Simulation summary

cubic BN (F-43m) doped with C on 1.56% of the N sites (1.3×10²¹ cm⁻³), ordered doping, neutral 3m-symmetry centers, lattice parameters constrained to undoped r2SCAN values, excluding spin-orbit coupling by LAK on r²SCAN geometries (remark: not checked against measurements; another form is close in energy, and other methods may prefer it) => C contribution to the conduction band minimum 0.5 %, CB edge exchange splitting (minority spin minus majority spin) 0.006 eV